## InGaSb2 (100) (P-4m2) [zincblende (110)] grown on CuInS2 (110) (I-42d)
r2SCAN+rVV10 results
ideal work of separation: 0.614 J/m2
shortest interatomic distance across the interface: 2.55 Å
dipole-induced potential shift at the interface: -0.354 eV

## Te3SeO8 (001) (P-1) grown on ErAuSn (110) (F-43m)
r2SCAN+rVV10 results
ideal work of separation: 1.05 J/m2
shortest interatomic distance across the interface: 2.08 Å
dipole-induced potential shift at the interface: 0.559 eV

## Zn3P2 (101) (P4_2/nmc) grown on SrIn2P2 (0001) (P6_3/mmc)
r2SCAN+rVV10 results
ideal work of separation: 1.01 J/m2
shortest interatomic distance across the interface: 2.57 Å
dipole-induced potential shift at the interface: 0.0327 eV

## Im-3m Mo(110) on Pm-3m BaSnO3(100)
r2SCAN+rVV10 results
remark: this method failed a lab check: work of separation
ideal work of separation: 2.74 J/m2

## Fe (110) in contact with TaN-ended TaN (0001) (ε-TaN structure)
r2SCAN+rVV10 results
ideal work of separation: 3.25 J/m2
work of adhesion (capped at twice the metal surface energy): 3.25 J/m2
equilibrium contact angle: 81.7 degrees
vertical distance across the interface: 1.82 Å

## Nb (110) (Im-3m) grown on TiNiSn (110) (F-43m)
r2SCAN+rVV10 results
remark: this method failed a lab check: work of separation
ideal work of separation: 3.76 J/m2

## K3AuO (110) (Pm-3m) grown on AlGaN2 (100) (Pmc2_1) [wurtzite (11-20)], coincidence cell 2
r2SCAN+rVV10 results
ideal work of separation: 1.15 J/m2
shortest interatomic distance across the interface: 1.78 Å
dipole-induced potential shift at the interface: -3.55 eV

## Fm-3m Al(111) on Fd-3m Si(111)
r2SCAN+rVV10 results
remark: this method failed a lab check: work of separation
ideal work of separation: 2.12 J/m2

## Pb(111) on SnO2(100) (rutile structure)
r2SCAN+rVV10 results
remark: this method failed a lab check: a work of adhesion's change between two substrates
ideal work of separation: 0.680 J/m2
work of adhesion (capped at twice the metal surface energy): 0.684 J/m2
equilibrium contact angle: 62.0 degrees

## Pd (111) (Fm-3m) grown on KNO3 (11-20) (R3m)
r2SCAN+rVV10 results
remark: this method failed a lab check: work of separation
ideal work of separation: 0.471 J/m2

## Bi2Al4O9 (100) (Pbam) grown on SrO (100) (Fm-3m), coincidence cell 2
r2SCAN+rVV10 results
ideal work of separation: 0.238 J/m2
shortest interatomic distance across the interface: 2.25 Å
dipole-induced potential shift at the interface: 0.779 eV

## TlErS2 (0001) (R-3m) grown on TiO2 (101) (I4_1/amd)
r2SCAN+rVV10 results
ideal work of separation: 0.250 J/m2
shortest interatomic distance across the interface: 3.15 Å
dipole-induced potential shift at the interface: -0.768 eV

## Im-3m Nb(110) on C2/m Y2Si2O7(110), fit 2
r2SCAN+rVV10 results
remark: this method failed a lab check: work of separation
ideal work of separation: 1.39 J/m2

## Y5Si3 (0001) (P6_3/mcm) grown on Au (100) (Fm-3m), coincidence cell 4
r2SCAN+rVV10 results
ideal work of separation: 3.69 J/m2
shortest interatomic distance across the interface: 2.49 Å
contact potential difference V_CPD: -2.77 eV

## NbIr (100) (P4/mmm) grown on MgSe2 (110) (Pa-3)
r2SCAN+rVV10 results
remark: this method failed a lab check: work of separation
ideal work of separation: 3.36 J/m2

## MgTe2 (100) (Pa-3) grown on ZrO2 (100) (Pca2_1)
r2SCAN+rVV10 results
ideal work of separation: 0.766 J/m2
shortest interatomic distance across the interface: 2.04 Å
dipole-induced potential shift at the interface: 0.437 eV